First-principles data

DFT (LDA) predicts that an ultrathin sheet of ZrSnTe4 (uniaxially strained by +2.4% along a shortest lattice vector) has a workfunction of 5.44 eV. PBE+U gives FeLa2BiO6 (R-3) a largest on-site spin moment of 4.337 μ_B.